Within DFT (r2SCAN), Mg4Ag5In (space group P4/mmm) is found to have a G of 27 GPa and a Young's modulus of 73 GPa.
Mn7Co (space group Im-3m, #229) was studied in DFT (r2SCAN), where its largest atomic magnetic moment equals 3.70 Bohr magnetons, its net magnetization equals 0.60 T, its spin polarization ratio at the Fermi energy (absolute value) equals 19 % and its min(E_non-FM) − EFM equals -199 meV per magnetic atom.
InAlSeS2 (space group Cc, #9) was studied in DD-RSH-CAM with spin-orbit coupling, where its calculated bandgap energy equals 3.55 eV.
Within r²SCAN+rVV10, Ca3CdTe4 (space group P-43m, #215) is found to have a formation energy from the elements of -1.30 eV atom⁻¹.
Within DFT (r2SCAN), Y2Pd3Sn5 (space group Cmc21, #36) is found to have a crystallographic density Dx of 8.25 g/cc, a formation energy with respect to competing phases of 10 meV per atom, a cohesive energy of 4.38 eV atom⁻¹ and a total density of states (TDOS) at EF of 0.42 per eV per atom.
SrGa2S4 (space group Cccm, #66) was studied in TASK, where its calculated direct–fundamental bandgap difference (TASK) equals 0.08 eV.
Within Boltzmann equation in the hybrid HSE06, Al4SiO8 (space group C2/m, #12) is found to have a HSE06 BTE fraction of phonon thermal conductivity arising from intermode tunneling at room temperature of 1.94 %, a lattice thermal conductivity anisotropy ratio κ_max/κ_min at room temperature (BTE, HSE06) of 2.48, a lattice thermal conductivity along the least conductive direction at room temperature (BTE, HSE06) of 17.25 W/(m·K), an average phonon linewidth as a percentage of frequency at room temperature from a BTE calculation at the HSE06 level of 1.00 % and a κl,avg (HSE06, T = 300 K) of 28.3 W/(m·K).
The (031) surface of Nb3C (space group Pmmn) was studied in DFT (r2SCAN), where its E_vac − EF equals 3.82 eV.
Ti2Pt3 (space group Cmcm, #63) was studied in DFT (r2SCAN), where its crystallographic density Dx equals 14.51 g/cc, its formation energy with respect to competing phases equals 15 meV per atom, its cohesive energy equals 6.29 eV atom⁻¹ and its total density of states (TDOS) at EF equals 0.56 per eV per atom.
Within DFT (r2SCAN), a (113) slab of TiW2 (space group Fmmm, #69) is found to have a surface energy γ of 2.90 J m⁻².
Within DFT (r2SCAN), CdIn2GeN4 (space group Pmn21, #31) (carriers: holes, per-atom: 0.05) is found to have a r2SCAN superconducting transition temperature at a doping of 0.05 holes per atom of 0.0 K, a Tc (anisotropic, r2SCAN, 0.05 holes/atom) of 0.0 K, an electron-phonon coupling strength calculated with r2SCAN at a hole concentration of 0.05 per atom of 0.191 and an Allen–Dynes log-average phonon frequency (0.05 holes/atom, r2SCAN) of 27.1 meV.
BaGa2SiSe6 (space group P1, #1) was studied in DFT (r2SCAN), where its crystallographic density Dx equals 4.80 g/cc, its formation energy with respect to competing phases equals 2 meV per atom and its cohesive energy equals 3.81 eV atom⁻¹. In the lab, BaGa2SiSe6 (trigonal, R3) shows a density of 4.984 g/cm³ (calculated from X-ray cell).
BiThTe (space group P4/nmm, #129) was studied in r²SCAN+rVV10, where its formation energy from the elements equals -1.09 eV atom⁻¹.
SrLa2Te4 (space group I-42d) was studied in r²SCAN+rVV10, where its magnetic moment equals 0.00 μB/atom.
Rb2InTe2 (space group P21/c, #14) was studied in a fit to the RPA's screening (on r²SCAN's bands), where its inverse screening length equals 1.07 Å⁻¹.
ordered SnTe0.5Se0.5 (space group Pm, #6) was studied in r²SCAN+rVV10, where its magnetic moment equals 0.00 μB/atom.